GGA-PBEsol run on Cr2MnGeS6 (R3, #146) finished: DOS near EF (about ±0.4 eV) = 0.460 states/eV per atom, spin polarization near EF = -58.98 %, largest atomic spin magnetic moment = 2.457 μB
HSE06 run on ZnCuHf (P31m, #157) finished: DOS near EF (about ±0.4 eV) = 0.464 states/eV per atom
HSEsol run on PtGe2 (Pnnm), (110) surface, 12.7 Å film finished: E_vac − EF = 4.45 eV
r2SCAN+D3(BJ) run on WMoTe4 (Pmn21), sheet, 1 layer finished: E_vac − EF = 4.64 eV
r²SCAN run on MgZnW2N4 (Imm2) finished: me* = 0.63 m₀
HSE06 run on Zr3S (Cmcm, #63), (010) slab, 10.0 Å thick film (remark: doubtful: it includes the strain energy of another functional's geometry) finished: specific surface energy = 1.91 J m⁻²
BEEF-vdW run on ScNi, (110) film, about 9 Å thick, with Cu for the outermost Ni finished: DOS near EF (about ±0.2 eV) = 0.978 states/eV per atom
r2SCAN+D3(BJ) run on BiSbOS2 (P4/nmm, #129), sulfur-site phosphorus (P_S) (1-fold site), 12.5% P-doped (remark: doubtful) finished: net magnetic moment of the simulation cell (spin only) = 0.250 μB, largest atomic spin magnetic moment = 0.086 μB
r²SCAN run on delta1-molybdenum mononitride finished: unit-cell parameter a = 2.862 angstrom, lattice constant c = 2.841 angstrom; vs measured: a = 2.87, c = 2.81 Å (Bh)
HSE06 run on GaIrO4 (I4_1md, #109) finished: B0 = 256 GPa
r2SCAN+D3(BJ)-ATM run on beta-Mn-type Al2Mo3C, molybdenum-site zirconium (Zr_Mo), substituted fraction x = 1/12 finished: energy of substitution = -1.00 eV
r2SCAN50 run on RbCsH2Br2Cl2 (C2, #5) finished: volume = 30.8 Å³/atom